DFT results

r²SCAN gives a neutral palladium vacancy (VPd) (site 2 of 4) in AsP₂Pd₃Sr₂ (Immm) (periodic cell with 32 atoms) an average outward displacement of the defect's nearest neighbors of 0.022 Å and a maximum host-atom displacement Δr_max of 0.053 Å. r²SCAN+D3(BJ) gives Se₄TiZr (P2/m) an electronic DOS in a window of about ±0.4 eV centered on the Fermi energy of 0.183 states/eV per atom. PBEsol predicts that W substituting for Ta (site 4 of 4) in Ta4Cr2C3 (P3m1) (1 in 16) has an electronic DOS in a window of about ±0.4 eV centered on the Fermi energy of 0.439 states/eV per atom. rVV10 predicts that a scandium-for-titanium substitution (ScTi) in S₂Se₆Sn₃Ti (P3m1) (site fraction 1/4) (remark: doubtful: the moment doesn't fit the electron count, so bands are partly filled on this k-mesh) has a calculated energy gap between occupied and unoccupied states of 0.000 eV.